First-principles data

A neutral oxygen-site vacancy (site 3 of 3) in Si2CO6 [C2, monoclinic] (36-atom supercell, elemental reference states) was studied in PBE+D4 (remark: doubtful: it includes the strain energy of another functional's geometry), where its ΔEf equals 5.35 eV.